Task: estimate the HSE06 (partly with r2SCAN force constants) + T-matrix and Boltzmann transport result for interstitial P in 3C-silicon carbide [F-43m] (BTE-RTA, T = 300 K, q = +1, n_def = 1e20 cm⁻³, carrier-phonon scattering not included) (remark: the same calculation in r2SCAN missed its lab check on dopants that give free carriers; the defect's scattering is probably a little low; may not be converged in the phonon mesh; from a small supercell, whose images affect the defect strongly).
Answer: phonon frequency f_50 at 50% of the accumulated κph 1.9 THz and mean free path below which phonons carry 50% of the heat 2900 nm

Q: What does r2SCAN + T-matrix and Boltzmann transport give for Pb on Zn's site in wurtzite ZnO [P63mc] (neutral, 1e20 defects/cm³, 300 K, relaxation-time approximation) (remark: this method missed its lab check)?
A: The phonon frequency f_50 at 50% of the accumulated κph is 2.9 THz and the mean free path below which phonons carry 50% of the heat is 34 nm.